First-principles data

GGA-PBEsol predicts that Al$_5$GaN$_5$As (P1) ((001)-plane biaxial strain: +2.4%) has an energy difference ΔE with respect to the unstrained lattice of 11.58 meV per atom and an avg. in-plane stress (+ = tension) of 6.191 GPa.
PET-OMAD-S (machine-learned potential) predicts that MoIr2Co (Cmcm) (+1.5% biaxial strain in the (001) plane) has an energy difference ΔE with respect to the unstrained lattice of 10.84 meV per atom and an avg. in-plane stress (+ = tension) of 8.475 GPa.
r²SCAN predicts that TiNi2Si6 (P-3m1) (-3% biaxial strain in the (0001) plane) (remark: doubtful) has an energy difference ΔE with respect to the unstrained lattice of 28.07 meV per atom.
SevenNet-0 (machine-learned potential) predicts that Pb$_4$MgS$_3$Se$_2$ (I4mm) (+3% shear deformation between [100] and [001]) has an energy difference ΔE with respect to the unstrained lattice of 0.487 meV per atom and a shear stress σ$_s$ of 0.229 GPa.
vdW-DF2 gives ZrSnS4 (P-4m2) (-1% uniaxial strain along [001]) an energy difference ΔE with respect to the unstrained lattice of 0.374 meV per atom and a uniaxial stress σ (positive in tension) of -0.419 GPa.
r²SCAN predicts that CdHgOTe (P-4) (+1.5% biaxial strain in the (001) plane) has an energy difference ΔE with respect to the unstrained lattice of 0.996 meV per atom and an avg. in-plane stress (+ = tension) of 0.445 GPa.
AM05 predicts that wurtzite cadmium(II) oxide (ε = +2% along [11$\bar{2}$0], all other strain components zero) has an energy difference ΔE with respect to the unstrained lattice of 2.742 meV per atom and a uniaxial stress σ (positive in tension) of 2.675 GPa.
MACE-MPA-0 (machine-learned potential) gives L10 CoPt ((001) plane strained biaxially by +4.5%, remaining dimensions unchanged) an energy difference ΔE with respect to the unstrained lattice of 79.36 meV per atom and an avg. in-plane stress (+ = tension) of 18.39 GPa.
PET-OMAD-S+D3(BJ) (machine-learned potential) predicts that Hf$_2$Zr$_2$S$_5$Se$_3$ (Pm) (+3% shear deformation between [100] and [010]) has an energy difference ΔE with respect to the unstrained lattice of 2.968 meV per atom and a shear stress σ$_s$ of 1.512 GPa.
GGA-PBEsol predicts that CrRuIrGa (R3m) (-1% uniaxial deformation along [1$\bar{1}$00]) has an energy difference ΔE with respect to the unstrained lattice of 1.506 meV per atom and a uniaxial stress σ (positive in tension) of -3.647 GPa.
r2SCAN+D4 predicts that In4Te2SeS (R3m) (+1.5% biaxial strain in the (0001) plane) has an energy difference ΔE with respect to the unstrained lattice of 3.109 meV per atom and an avg. in-plane stress (+ = tension) of 1.013 GPa.
r²SCAN predicts that Ag4SiGeS6 (P1) (-2% uniaxial strain along [100]) has an energy difference ΔE with respect to the unstrained lattice of 1.367 meV per atom and a uniaxial stress σ (positive in tension) of -0.978 GPa.
mBEEF gives Mg$_5$Pd$_4$Pt (P4/mmm) (+3.38% shear deformation between [100] and [001]) an energy difference ΔE with respect to the unstrained lattice of 4.441 meV per atom and a shear stress σ$_s$ of 2.728 GPa.
PET-OMat-S (machine-learned potential) predicts that K$_3$Ag$_2$AuAs$_2$ (C2/m) ((001)-plane biaxial strain: +1.2%) has an energy difference ΔE with respect to the unstrained lattice of 0.781 meV per atom and an avg. in-plane stress (+ = tension) of 0.351 GPa.
PET-OMat-S (machine-learned potential) predicts that Nb$_2$TaSiGe$_5$ (C2) ((001)-plane biaxial strain: +1.2%) has an energy difference ΔE with respect to the unstrained lattice of 3.644 meV per atom and an avg. in-plane stress (+ = tension) of 2.971 GPa.
MACE-MPA-0 (machine-learned potential) gives TaMoCo4Al2 (P4/mmm) (+1.5% biaxial strain in the (001) plane) an energy difference ΔE with respect to the unstrained lattice of 1.189 meV per atom and an avg. in-plane stress (+ = tension) of 1.152 GPa.